Computed values

Ca2CoTaO6 in P21/m | r²SCAN+U | VB1–VB2 splitting in the spin channel of the VBM: 0.00 eV
Br$_{4}$KMnNa in P2$_{1}$/m | r²SCAN+U+rVV10 | VB1–VB2 splitting in the spin channel of the VBM: 0.02 eV
Mo$_{2}$NaNpO$_{8}$ in I$\bar{4}$ | DFT-r2SCAN | VB1–VB2 splitting in the spin channel of the VBM: 0.03 eV
Sr$_{2}$Pb$_{2}$Cu$_{3}$CmO$_{8}$ in P2/m | DFT-r2SCAN | VB1–VB2 splitting in the spin channel of the VBM: 0.02 eV
CsPuH2Cl8 in P-1 | r²SCAN+rVV10 | VB1–VB2 splitting in the spin channel of the VBM: 0.02 eV
K3Ho3NpS8 in R-3m | r²SCAN+rVV10 | VB1–VB2 splitting in the spin channel of the VBM: 0.02 eV
Ca$_{3}$EuO$_{12}$Zr$_{4}$ in Pm | DFT-r2SCAN | VB1–VB2 splitting in the spin channel of the VBM: 0.00 eV
AuFeO$_{4}$ in I4$_{1}$md | r²SCAN+U | VB1–VB2 splitting in the spin channel of the VBM: 0.09 eV
Br$_{8}$Fe$_{2}$Po in C2/m | r²SCAN+U+rVV10 | VB1–VB2 splitting in the spin channel of the VBM: 0.21 eV
Sr2ScMoO6 in C2/m | r²SCAN+U | VB1–VB2 splitting in the spin channel of the VBM: 1.55 eV
CrO$_{6}$TlW in P312 | r²SCAN+U | VB1–VB2 splitting in the spin channel of the VBM: 0.03 eV
Tl3La2CeSe6 in C2/m | r²SCAN+rVV10 | VB1–VB2 splitting in the spin channel of the VBM: 0.63 eV | energy spacing ΔE between the α- and β-spin valence-band tops: 0.59 eV
double perovskite LiO$_{6}$OsPr$_{2}$ | DFT-r2SCAN | VB1–VB2 splitting in the spin channel of the VBM: 0.09 eV
IrNa$_{4}$O$_{5}$ in P$\bar{1}$ | DFT-r2SCAN | VB1–VB2 splitting in the spin channel of the VBM: 0.00 eV
Rb3W2Cl9 in P63/mmc | r²SCAN+U+rVV10 | VB1–VB2 splitting in the spin channel of the VBM: 0.00 eV
Fe$_{2}$GeI$_{8}$ in C2/m | r²SCAN+U+rVV10 | VB1–VB2 splitting in the spin channel of the VBM: 0.00 eV
CaO$_{3}$V in P$\bar{1}$ | r²SCAN+U | VB1–VB2 splitting in the spin channel of the VBM: 0.00 eV
Co$_{4}$O$_{9}$Ta$_{2}$ in P$\bar{3}$c1 | r²SCAN+U | VB1–VB2 splitting in the spin channel of the VBM: 0.00 eV
Cl$_{8}$Co$_{2}$CsSc in C2/m | r²SCAN+U+rVV10 | VB1–VB2 splitting in the spin channel of the VBM: 0.00 eV
La6CoCl10 in P-1 | r²SCAN+rVV10 | VB1–VB2 splitting in the spin channel of the VBM: 0.17 eV
Cl$_{6}$KW in C2/c | r²SCAN+U+rVV10 | VB1–VB2 splitting in the spin channel of the VBM: 0.00 eV
As$_{2}$K$_{2}$LiTi in Ibam | r²SCAN+rVV10 | VB1–VB2 splitting in the spin channel of the VBM: 0.00 eV
MoO$_{6}$TiV in P4$_{2}$nm | r²SCAN+U | VB1–VB2 splitting in the spin channel of the VBM: 0.36 eV
F$_{10}$K$_{4}$Mn$_{3}$ in I4/mmm | r²SCAN+U | VB1–VB2 splitting in the spin channel of the VBM: 0.00 eV